Calculated properties

At the r2SCAN level, Tm2PdPtP2 (space group P-4m2) shows an atomic volume of 20.0 Å³ per atom.